Simulation summary

With HSE06 on r2SCAN geometries, we obtain for a Zn atom (bonded to 4 O; 3.94 Å from the defect) at an O vacancy (charge 0; the missing O was bonded to 2 In and 1 Zn; nearest metals Zn at 1.7 Å, In at 1.9 Å, In at 2.4 Å, Zn at 2.9 Å and Zn at 3.1 Å) in InGaZnO4 (amorphous, quench rate = 270 K/ps) (remark: such values missed their lab check; a learned potential made the glass) a ⁶⁷Zn C_Q of -15.0 MHz.